rhombohedral Al₅As₅GaP [R3, rhombohedral] / r²SCAN / unit cell dimension a 6.890 Å / c 19.64 Å
PSYZn, As replacing S in a sheet, on 1 of 8 sublattice sites / r²SCAN / unit cell dimension a 4.040 Å / separation of the outermost nuclei along the surface normal 9.586 Å / average distance from the impurity site to the 3 nearest atoms 2.752 Å / relative variation of the area per atom 0.822 %